Simulation summary

We ran r²SCAN on a Zn atom (bonded to 4 O at 1.89 to 2.05 Å) (the lower in coupling of 2 such) in amorphous oxide of Ga and Zn in the atomic ratio 1:1 (sample 1, generated by quenching, no defect introduced) (remark: such values missed their lab check; a learned potential made the glass; the sign means little, as η is near 1) and found that its ⁶⁷Zn NMR quadrupolar coupling parameter C_Q is -20.6 MHz and its asymmetry η$_Q$ of the quadrupole coupling tensor is 0.95. We ran DD-r²SCAN on Ca at an interstitial site ($\mathrm{Ca_{i}}$) in Si (spin magnetic moments of 1 and 2 μB in charge states +1 and 0, respectively) (remark: the spin is unsure; depends on the cell's size) and found that its (+/0) thermodynamic transition level above the valence band edge is 1.06 eV and its (+/0) thermodynamic transition level below the conduction band edge is 0.09 eV. When the gas-phase reaction Cr(triaz)3 → Cr(triaz)2 + triaz (triaz: 1,3-diisopropyltriazenido) is calculated with ωB97M-V//PBE0-D3(BJ) (remark: not checked against measurements), the bond-breaking enthalpy at 298 K is 284.7 kJ mol⁻¹, the ΔG (298 K, 1 bar) is 211 kJ mol⁻¹, the ΔG (500 K, 1 bar) is 160 kJ mol⁻¹ and the ΔG (700 K, 1 bar) is 109 kJ mol⁻¹. When the gas-phase reaction ZrF3 → ZrF2 + F is calculated with a collision-limit estimate on ωB97M(2)//PBE0-D3(BJ) (remark: not checked against measurements; a ground state's spin is unsure), the upper-limit estimate of log10(k$_∞$ / s⁻¹) at T = 200 °C is -57.0, the upper-limit estimate of log10(k$_∞$ / s⁻¹) at T = 300 °C is -44.1 and the upper-limit estimate of log10(k$_∞$ / s⁻¹) at T = 400 °C is -35.0. We ran LAK + Landauer transport on the MnP-type NiSi (011) twin boundary with Al in place of Ni (3.01 at/nm² of solute) (remark: the same calculation in r2SCAN missed its lab check on pure metals' clean boundaries; may not be converged) and found that its solute-induced increase in specific grain boundary resistance is 0.040 fΩ m², its specific resistance (resistance × area) is 1.93 fΩ m², its average electron reflection coefficient is 51.9 % and its area-normalised Landauer conductance, G/A is 0.2689 ×10¹⁵ S/m². When a Ta atom (bonded to 5 N at 2.13 to 2.26 Å; in the electrode's outer plane) in a stack of amorphous HfO$_2$ capacitor with TaN(001) electrodes is calculated with r²SCAN (remark: one small model of the interface), the ground-state atoms-in-molecules (AIM) charge on Ta is 1.67 e. We ran HSE06 on r²SCAN geometries on an O atom (bonded to 2 Ga and 1 Zn; 2.82 Å from the defect) at an O vacancy (charge 0; the missing O was bonded to 3 Ga; nearest metals Ga at 1.5 Å, Ga at 1.9 Å, Ga at 2.5 Å, Ga at 3.1 Å and Ga at 3.5 Å) in amorphous oxide of Ga and Zn in the atomic ratio 5:1 (remark: such values missed their lab check; a learned potential made the glass) and found that its ¹⁷O quadrupolar coupling constant C_Q is 5.26 MHz. We ran GGA-PBEsol on perovskite CaTiO3 with 3 Sn for Ti in 8 formula units (one quasi-random cell, stress-free, space group P1, pseudocubic axes a ≤ b ≤ c) (remark: the same calculation in r2SCAN+rVV10 missed its lab check; the cell is polar, so this may be a frozen ferroelectric's response) and found that its a-axis soft-mode frequency is 116 1/cm, its frequency of the b-polarised soft phonon is 78 1/cm, its wavenumber of the soft transverse optical phonon polarised along c is 258 1/cm, its soft-mode share of the a-axis lattice permittivity is 0.43, its proportion of the ionic dielectric response along b arising from the soft phonon is 0.66 and its soft-mode dielectric strength normalised to the sum over all polar phonons (E ∥ c) is 0.10.